DFT results

Within PBE+D3(BJ), the (11-20) surface of Na3Cl2Br [P-6m2] (4.0 Å film) is found to have a CBM depth below vacuum of 2.2 eV.
The (110) surface of α-SnS [Pnma] (7.6 Å film) was studied in HSEsol, where its CBM depth below vacuum equals 4.1 eV. In the lab, SnS (Pnma) shows an electron affinity of 3.65 eV (single crystal, 300 K, XPS and IPES).